DFT results

crystal; symmetry; system; theory; remark; net magnetic moment [μB/atom]
Pt2MnSe3; P-3m1; on the lattice of Pt2HgSe3; DFT (LDA); -; 0.78
Fe8Co7Ni; No. 123; 3 GPa; DFT-PBE; doubtful; 2.22
Mn3Co4AgO12; Im-3; -; PBE+U; -; 0.90
CoCO3; R-3c; -; DFT (LDA); not the ground state; 0.60
ZrTi3CrN5; No. 107; -; AM05; -; 0.24
hexagonal Laves phase TiFe2; -; under biaxial strain of -2.4% in the (0001) plane, other dimensions fixed; DFT (LDA); doubtful; 0.00
RuNbO4; No. 65; under biaxial strain of +2.4% in the (100) plane, other dimensions fixed; DFT-PBE; -; 0.18
FeI2; -; 2D form; WC; -; 1.33
HfMn6Sn6; P6/mmm; -; DFT-PBE; -; 1.00
ZnMn3O7; No. 148; -; PBE+U; -; 0.82
ScFeCl6; -; sheet; DFT-PBEsol; -; 0.62
Cr3Co2ZnO8; No. 166; -; DFT (r2SCAN); -; 0.14